Simulation summary

With DFT-PBEsol, we obtain for a (100)-oriented film of intermetallic CrRh8 (approximately 8 Å thick, {110} in cubic notation) a D(E) averaged from about 0.2 eV below to about 0.2 eV above E_F of 1.217 states/eV per atom.

With DFT-r2SCAN, we obtain for a Br_Se center (next to 2 Ta and 1 Zr) in zirconium tantalum selenide Zr2TaSe6 in P-1, triclinic (1-in-24 replacement) (remark: doubtful: it includes the strain energy of another functional's geometry) a substitution energy E_sub of -0.5 eV.